First-principles data

When rhombohedral GaAl₆As₅Sb₂ in R3m is calculated with SCAN+rVV10 (remark: doubtful: it includes the strain energy of another functional's geometry), the formation energy per atom is -0.40 eV per atom. We ran GAM on monoclinic Ba₃Zn₂P₄ in C2/m and found that its formation energy per atom is -0.50 eV per atom. We ran BEEF-vdW on rhombohedral InGa₂B₂Bi₅ in R3m and found that its formation energy per atom is 0.49 eV per atom. When tetragonal CuInSn in P4/nmm is calculated with PBEsol, the formation energy per atom is -0.03 eV per atom. We ran rev-vdW-DF2 on tetragonal Sc₂TiAlC in P4/mmm (remark: doubtful: it includes the strain energy of another functional's geometry) and found that its formation energy per atom is -0.63 eV per atom. We ran r2SCAN on trigonal Sn₃Sb₂ in P3̄m1 and found that its formation energy per atom is 0.18 eV per atom. We ran WC on NiCu in Pm-3m and found that its formation energy per atom is 0.09 eV per atom. When cubic Hf₃ZrN in Pm3̄m is calculated with SCAN, the formation energy per atom is -0.79 eV per atom.